{"formula": "diamond cubic Si", "case": "K_Si, neutral charge state, spin S = 1/2, off-site relaxation of potassium", "xc": "r2SCAN meta-GGA", "remark": "rough, as an atom is too loosely held to be harmonic", "spring constant for stretching between potassium and each of the 2 closest silicon atoms adjacent to it or to its initial position [eV/Å²]": 3.1, "K–Si bond-stretching force constant (3rd to 4th closest Si atoms among the neighbours of K and of its original site) [eV/Å²]": 2.4}